At the DFT (r2SCAN) level, a Zn atom (bonded to 4 O; 2.91 Å from the defect) at interstitial H (charge +1; as a hydroxyl; nearest metals Zn at 2.4 Å, In at 2.6 Å, In at 2.7 Å, Zn at 2.9 Å and Zn at 3.0 Å) in amorphous InGaZnO4 (cooled at 3 K/ps) (remark: such values missed their lab check; a learned potential made the glass; the sign means little, as η is near 1) shows a ⁶⁷Zn C_Q of 11.3 MHz and an asymmetry parameter of the nuclear quadrupole interaction of 0.98. At the DD-r2SCAN level, a silver interstitial defect (Ag_i) in quartz (SiO2) (space group No. 154) (total magnetic moment 1 μB for q = +2 and 0 μB for q = +1) shows a (2+/+) thermodynamic transition level above the valence band edge of 1.58 eV and a (2+/+) thermodynamic transition level below the conduction band edge of 9.00 eV.